When BaCaCoN$_2$ (C2/m) is calculated with r²SCAN, the stiffness coefficient c$_{11}$ is 129 GPa, the stiffness coefficient c$_{12}$ is 31.8 GPa, the stiffness coefficient c$_{13}$ is 24.0 GPa, the stiffness coefficient c$_{22}$ is 115 GPa, the stiffness coefficient c$_{23}$ is 53.2 GPa and the stiffness coefficient c$_{33}$ is 74.0 GPa.

When SrSeO$_3$ (P2$_1$/m) is calculated with r²SCAN, the stiffness coefficient c$_{11}$ is 121 GPa, the stiffness coefficient c$_{12}$ is 46.1 GPa, the stiffness coefficient c$_{13}$ is 34.6 GPa, the stiffness coefficient c$_{22}$ is 113 GPa, the stiffness coefficient c$_{23}$ is 24.1 GPa and the stiffness coefficient c$_{33}$ is 102 GPa.